Simulation summary

With HSE, we obtain for Ga-site Si adjacent to Ga-site Li (Si$_\text{Ga}$–Li$_\text{Ga}$) in wurtzite GaN (lowest-energy structure taken separately for each charge) (remark: not checked against measurements) a V$_{rel}$ (q = -1, E$_F$ = VBM) of -4.6 Å3, a relaxation volume in charge state -1 with the Fermi level at the conduction band minimum of -10.7 Å3, a sensitivity of the defect formation energy to biaxial tensile strain in the (001) plane, charge state -1, electron chemical potential at the VBM of 111 meV/%, a lowest slope of formation energy vs. tensile strain among defect orientations, uniaxial stress along [100], charge -1, Fermi level at the valence band maximum of 37 meV/% and a formation energy change per unit tensile strain under [100] uniaxial stress, highest value over orientations, q = -1, E$_F$ at the valence band maximum of 38 meV/%.
With r²SCAN, we obtain for Al-site Y adjacent to Al-site Be (Y$_\text{Al}$–Be$_\text{Al}$) in 2H-AlN (lowest-energy structure taken separately for each charge) (remark: not checked against measurements) a V$_{rel}$ (q = -1, E$_F$ = VBM) of 8.7 Å3, a relaxation volume in charge state -1 with the Fermi level at the conduction band minimum of 1.9 Å3, a sensitivity of the defect formation energy to biaxial tensile strain in the (001) plane, charge state -1, electron chemical potential at the VBM of -353 meV/%, a lowest slope of formation energy vs. tensile strain among defect orientations, uniaxial stress along [100], charge -1, Fermi level at the valence band maximum of -132 meV/% and a formation energy change per unit tensile strain under [100] uniaxial stress, highest value over orientations, q = -1, E$_F$ at the valence band maximum of -114 meV/%.
With r²SCAN, we obtain for a vacant Ca site adjacent to Ca-site Ga (Va$_\text{Ca}$–Ga$_\text{Ca}$) in CaF$_2$ [Fm-3m, #225] (lowest-energy state along the hop path) (remark: a rival form or path lies close; not checked against measurements) a V$_{rel}$ (q = -1, E$_F$ = VBM) of 8.1 Å3 and a relaxation volume in charge state -1 with the Fermi level at the conduction band minimum of -2.6 Å3.
Calculations on a C self-interstitial adjacent to Mg at a substitutional site (C$_\text{i}$–Mg$_\text{C}$) in C [Fd-3m, #227] (lowest-energy structure taken separately for each charge) with r²SCAN yield a V$_{rel}$ (q = -1, E$_F$ = VBM) of 19.7 Å3, a relaxation volume in charge state -1 with the Fermi level at the conduction band minimum of 18.9 Å3, a lower bound over defect orientations of the formation energy change per unit tensile biaxial strain in the (001) plane, charge -1, Fermi level at VBM of -1192 meV/%, a largest (most positive) strain derivative of the formation energy among defect orientations, (001) biaxial tension, charge state -1, Fermi level at the valence band maximum of -590 meV/%, a lowest slope of formation energy vs. tensile strain among defect orientations, uniaxial stress along [110], charge -1, Fermi level at the valence band maximum of -646 meV/% and a formation energy change per unit tensile strain under [110] uniaxial stress, highest value over orientations, q = -1, E$_F$ at the valence band maximum of -231 meV/%.